First-principles data

- Ni5SnP in P4/mmm: r²SCAN states at the Fermi level 0.62 per eV per atom
- orthorhombic BaSrSn3 in Cmcm: r²SCAN states at the Fermi level 0.34 per eV per atom
- Zr2SiAsS2 in P-4m2: r²SCAN states at the Fermi level 0.31 per eV per atom
- Sm2Mn2Fe15 in R-3m: r²SCAN states at the Fermi level 0.80 per eV per atom
- orthorhombic La4AgN2 in Cmcm: r²SCAN states at the Fermi level 0.65 per eV per atom
- YFe5Ga7 in Imm2: r²SCAN states at the Fermi level 0.42 per eV per atom
- Zr2VMo3 in R-3m: r²SCAN states at the Fermi level 0.71 per eV per atom
- tetragonal Ti3Mn in P4/mmm: r²SCAN states at the Fermi level 0.84 per eV per atom
- tetragonal LaCeGe4 in I-4m2: r²SCAN states at the Fermi level 0.44 per eV per atom
- Pd5Al6 in Immm: r²SCAN states at the Fermi level 0.30 per eV per atom
- monoclinic HfTi2NiPd3As4 in Pm: r²SCAN states at the Fermi level 0.15 per eV per atom
- rhombohedral Ti3Pt4 in R-3: r²SCAN states at the Fermi level 0.66 per eV per atom
- Sc2Mg3Al3 in Pm: r²SCAN states at the Fermi level 0.51 per eV per atom
- SrPt2Zn in R-3m: r²SCAN states at the Fermi level 0.33 per eV per atom
- hexagonal MgGa5 in P-62m: r²SCAN states at the Fermi level 0.37 per eV per atom
- rhombohedral Co2Ni3Pd in R-3m: r²SCAN states at the Fermi level 0.95 per eV per atom
- monoclinic LaY4Se5 in C2/m: r²SCAN states at the Fermi level 0.49 per eV per atom
- tetragonal Sr2RhPt3Sn4 in P-4m2: r²SCAN states at the Fermi level 0.55 per eV per atom
- tetragonal BaSnSb in P4/nmm: r²SCAN+rVV10 states at the Fermi level 0.43 per eV per atom
- Lu2Ni12P7 in P-6: r²SCAN states at the Fermi level 0.47 per eV per atom
- tetragonal Ba5In2Sb in I4/mcm: r²SCAN states at the Fermi level 0.54 per eV per atom
- orthorhombic TaRh6Be5 in Immm: r²SCAN states at the Fermi level 0.22 per eV per atom
- orthorhombic SrCa3Ru2O8 in Iba2: r²SCAN states at the Fermi level 0.19 per eV per atom
- TaV2Ga2 in P4/mbm: r²SCAN states at the Fermi level 0.39 per eV per atom